rev-vdW-DF2 predicts that ZrW2S4Se2 (space group P-3m1) has a formation energy per atom of -0.8 eV per atom.
HSE06 predicts that thortveitite-type In2Si2O7 ((010) in-plane biaxial strain of -4.5%, no out-of-plane cell relaxation) has a mean nearest-neighbour distance of 1.679 Å, a smallest first-neighbour distance of silicon of 1.581 Å and a d_max from Si to its first coordination shell of 1.607 Å.